ZnGeN2 (R-3m) was studied in PBE+rVV10L+U, where its calculated band-gap energy equals 1.02 eV. As measured, ZnGeN2 (Pna21) has a band gap of 3.4 eV (direct).